First-principles data

PBEsol+SOC predicts that Ga2NiFe4 (R-3m) has a N(E) within ~0.2 eV of EF of 0.464 states/eV per atom, a maximum local spin moment of 2.185 μB and a largest orbital moment magnitude on any atom of 0.050 μB.

vdW-DF-cx predicts that IrHgS4 (P2/m) has a N(E) within ~0.2 eV of EF of 0.452 states/eV per atom.

r2SCAN gives Zn2Ru4VNb (P4/mmm) (-1% uniaxial deformation along [110]) a N(E) within ~0.2 eV of EF of 0.570 states/eV per atom, a strain energy per atom of 1.469 meV atom⁻¹ and a longitudinal stress in uniaxial tension (+) or compression (−) of -3.091 GPa.

PBEsol predicts that FeSe (P63/mmc) (remark: not the ground state) has a N(E) within ~0.2 eV of EF of 1.240 states/eV per atom, an average vF of 3.046 10⁵ m/s, a spin polarization around the Fermi energy of -50.39 % and a maximum local spin moment of 2.317 μB.